Task: estimate the r²SCAN result for AgYGaSn (Pmmm).
Answer: density 7.444 g/cm³, mean distance to the nearest neighbour 3.092 Å, lattice constant a 4.324 Å, lattice constant b 4.421 Å, lattice constant c 4.495 Å and mean distance from the Ag site to its 12 nearest neighbours 3.121 Å

Task: estimate the r²SCAN result for Mg2NaAlTe4 (I-42m).
Answer: density 3.717 g/cm³, mean distance to the nearest neighbour 2.721 Å, lattice constant a 6.745 Å, lattice constant c 11.96 Å and mean distance from the Na site to its 4 nearest neighbours 3.035 Å